Computed values

crystal	system	theory	remark	result
amorphous oxide of In and Ga in the atomic ratio 1:1	O atom (neighbours Ga at 1.82 Å (which has 4 O), Ga at 1.93 Å (5 O), In at 2.20 Å (5 O)), defect-free quenched configuration #2	DFT (r2SCAN)	not checked against measurements; a learned potential made the glass	initial-state O 1s binding-energy shift (relative to its element's mean in the defect-free film) -0.16 eV
SiO2 on biaxially strained Si0.5Ge0.5(001) (in-plane lattice constant of Si)	Si dangling bond (backed by two Si and one Ge, a centre of the Pb family) near the interface, 0.9 Å into the Si0.5Ge0.5 from interface 1, total charge 0, reaction: Si• + H2 → Si-H + H	r²SCAN+rVV10 + transition-state theory with a kT/h prefactor	one path at one site in one model; the released atom ends up bonded, not free; the reactants have a lower arrangement; the same calculation in HSE06 missed its lab check	log10 of the zero-point-corrected forward rate per second (at 125 °C) 1.1; log10 of the zero-point-corrected forward rate per second (at 400 °C) 6.1
a shorted capacitor of tetragonal (P4mm) BaTiO3 (001) between Ir-ended IrAl(001) electrodes	16 cation planes thick, ending in TiO2 below and BaO above, CsCl-type IrAl strained to fit the film, abrupt single-domain model, polarized away from the top interface	r²SCAN+rVV10	not checked against measurements; the electrode is strained by up to 6.2%; carriers spilled into the film in r2SCAN+rVV10, so barriers and fields reflect a pinned band edge, not the interface	out-of-plane zero-field polarization of the structure in the film's middle 33.3 μC/cm²; electric displacement field in the film's middle 33.5 μC/cm²
amorphous 5:1:6 indium-gallium-zinc oxide	O atom (bonded to 1 In and 3 Zn; 2.64 Å from the defect) at an O vacancy holding two H (charge 0; as two H on metals; the missing O was bonded to 1 In and 3 Zn; nearest metals Zn at 1.9 Å, Zn at 1.9 Å, In at 2.1 Å, Zn at 2.2 Å and In at 3.6 Å)	DFT (r2SCAN)	not checked against measurements; a learned potential made the glass; with the core hole its sign may differ	initial-state O 1s binding-energy shift (relative to its element's mean in the defect-free film) 0.07 eV; initial-state O 1s binding-energy shift (relative to the same atom without the defect) 0.13 eV